| crystal | space group | system | functional | remark | result |
|---|---|---|---|---|---|
| RbAlPBr | Cc, monoclinic | - | revPBE | doubtful | direction-averaged hole mass m_h (harmonic mean) 2.952 m0 |
| CdSnGe2O7 | C2 | -2% uniaxial strain along [100] | LAK | - | direction-averaged hole mass m_h (harmonic mean) 2.323 m0 |
| ordered Ga0.5InAl0.5O3 | R3, rhombohedral | - | SevenNet-l3i5 (machine-learned potential) | - | ΔH_f -1.96 eV per atom |
| ordered Sn1.5Ge1.5P4 | R-3m, rhombohedral | - | MACE-MPA-0 (machine-learned potential) | - | volume 22.0 Å^3/atom |
| ordered GaP0.25As0.25Sb0.5 | P1, triclinic | P1-ordered, unlike-pair fraction 54% | GGA-PBE | - | ΔH_f -0.24 eV per atom |
| AlBNAs | Pmm2 | at 12 GPa | GGA-PBEsol | - | largest N–ligand distance in the first coordination shell 1.549 Å; volumetric strain -7.383 % |
| CdPbSSe | R3m, rhombohedral | (0001)-plane biaxial strain: +1.6%, cell clamped out of plane | GGA-PBE | - | theoretical smallest valence-to-conduction band gap at the same k-point 0.869 eV |
| BaZnVO4 | I4mm, tetragonal | under 2.5 GPa pressure | DFT-LDA | - | electronic density of states near the Fermi level (within about 0.2 eV) 0.392 states/eV per atom |
| CSi3 | C2 | - | GGA-PBEsol | - | electronic density of states near the Fermi level (within about 0.2 eV) 0.255 states/eV per atom |
| FeBiI | Pmn21, orthorhombic | -2.25% [001] uniaxial strain, lateral dimensions fixed | GGA-PBEsol | - | mean nearest-neighbor separation 2.581 Å; shortest Bi nearest-neighbour distance 2.587 Å; largest Bi–ligand distance in the first coordination shell 2.650 Å |
| Cr3MoAs4 | P2/m, monoclinic | - | rev-vdW-DF2 | - | electronic density of states near the Fermi level (within about 0.2 eV) 0.742 states/eV per atom; near-E_F spin polarization 25.79 %; largest atomic spin magnetic moment 2.546 Bohr magnetons |
| Ti3VO8 | Cm, monoclinic | -2% isotropic strain within the (001) plane | r2SCAN meta-GGA | - | largest V–ligand distance in the first coordination shell 1.668 Å; strain component in the direction normal to (001) 1.816 % |
| MgAl2S2Se2 | R-3m, rhombohedral | - | HSE06 hybrid DFT | - | theoretical smallest valence-to-conduction band gap at the same k-point 3.420 eV |
| Co2PtSi6 | Immm, orthorhombic | - | GGA-PBE | - | volume 13.9 Å^3/atom |
| Cr3V2N5 | R-3m, rhombohedral | under 15 GPa pressure | GGA-PBEsol | - | net magnetic moment μ 0.54 μB/atom |
| HfSnS4 | C2/m, monoclinic | - | rev-vdW-DF2 | - | volume 22.8 Å^3/atom |
| MnPdF4 | Cmmm, orthorhombic | AFM, alternating (010) planes | GGA-PBEsol | - | density 4.971 g cm⁻³; mean nearest-neighbor separation 2.010 Å |
| ordered Hf0.75Zr0.25O2 | P-4m2, tetragonal | +3% isotropic strain within the (110) plane | GLLB-SC | - | effective mass of electrons 1.15 m0 |
| ordered NiZnSb0.5As0.5 | P4mm, tetragonal | - | optB88-vdW | without LO-TO splitting | top zone-centre optical mode 248 1/cm |
| VSSe | P-6m2, hexagonal | +1% isotropic strain within the (0001) plane | GGA-PBE | - | electronic density of states near the Fermi level (within about 0.2 eV) 0.507 states/eV per atom; near-E_F spin polarization -31.30 %; largest atomic spin magnetic moment 0.683 Bohr magnetons |
| CuPt2FeO4 | C2/m | +3% biaxial strain in the (010) plane, other dimensions held | GGA-PBE | - | net magnetic moment μ 0.16 μB/atom |
| RuNiGe2 | P21, monoclinic | +1.5% isotropic strain within the (010) plane | GGA-PBE | - | unit cell dimension a 4.826 Å; unit-cell parameter b 4.757 Å; cell length c 4.883 Å; density 9.037 g cm⁻³; mean nearest-neighbor separation 2.455 Å; shortest Ru nearest-neighbour distance 2.475 Å |
| Pt3TeSSe4 | Cm, monoclinic | - | rev-vdW-DF2 | - | ΔH_f -0.38 eV per atom |
| ZrSn3C4 | P-43m, cubic | +1.5% [001] uniaxial strain, lateral dimensions fixed | HSE06@PBE | - | theoretical E_gap 2.61 eV |